Simulation summary

At the DFT-HSE06 level, hexagonal intermetallic Ti3Cu2In3 (P-62m) (+0.8% biaxial strain in the (0001) plane) shows a calculated energy gap of 0.00 eV.